gadolinium copper oxide (GdCuO3) [Pnma, no. 62] by r2SCAN meta-GGA -> principal component of the electric field gradient at the gadolinium site 9.08 ×10²¹ V/m², asymmetry parameter of the electric field gradient at Gd 0.53, modulus of the gadolinium nuclear quadrupole coupling e²Qq/h 279 MHz, highest NQR transition frequency for Gd 146 MHz, principal component of the electric field gradient at the copper site -13.9 ×10²¹ V/m², asymmetry parameter of the electric field gradient at Cu 0.08
La5Rh2Ag2 [Cmce] by r2SCAN meta-GGA -> principal component of the electric field gradient at the rhodium site -3.77 ×10²¹ V/m², asymmetry parameter of the electric field gradient at Rh 0.05, principal component of the electric field gradient at the silver site 4.77 ×10²¹ V/m², asymmetry parameter of the electric field gradient at Ag 0.52
yttrium cobalt platinum silicide (Y2CoPtSi4) [Amm2, no. 38] by r2SCAN meta-GGA -> principal component of the electric field gradient at the cobalt site 1.09 ×10²¹ V/m², asymmetry parameter of the electric field gradient at Co 0.86, modulus of the cobalt nuclear quadrupole coupling e²Qq/h 11.1 MHz, highest NQR transition frequency for Co 2.19 MHz
intermetallic Zr2TiAu [P42/mmc, no. 131] by r2SCAN meta-GGA -> principal component of the electric field gradient at the zirconium site 15.4 ×10²¹ V/m², asymmetry parameter of the electric field gradient at Zr 0.00, modulus of the zirconium nuclear quadrupole coupling e²Qq/h 65.6 MHz, highest NQR transition frequency for Zr 19.7 MHz, principal component of the electric field gradient at the titanium site 0.23 ×10²¹ V/m², asymmetry parameter of the electric field gradient at Ti 0.00
rubidium gold neptunium telluride (RbAuNpTe3) [Cmcm, no. 63] by r2SCAN+rVV10 -> principal component of the electric field gradient at the rubidium site 0.63 ×10²¹ V/m², asymmetry parameter of the electric field gradient at Rb 0.57, modulus of the rubidium nuclear quadrupole coupling e²Qq/h 2.02 MHz, highest NQR transition frequency for Rb 1.07 MHz
lanthanum platinum boride (La2Pt4B) [P21/m, no. 11] by r2SCAN meta-GGA -> principal component of the electric field gradient at the boron site -0.74 ×10²¹ V/m², asymmetry parameter of the electric field gradient at B 0.87, modulus of the boron nuclear quadrupole coupling e²Qq/h 0.726 MHz, highest NQR transition frequency for B 0.406 MHz
lanthanum tin antimonide (LaSn2Sb2) [Cmcm, no. 63] by r2SCAN+rVV10 -> principal component of the electric field gradient at the lanthanum site 7.41 ×10²¹ V/m², asymmetry parameter of the electric field gradient at La 0.56, modulus of the lanthanum nuclear quadrupole coupling e²Qq/h 36.9 MHz, highest NQR transition frequency for La 7.65 MHz
CsAgPS3 [C2/m] by r2SCAN+rVV10 -> principal component of the electric field gradient at the phosphorus site -1.64 ×10²¹ V/m², asymmetry parameter of the electric field gradient at P 0.49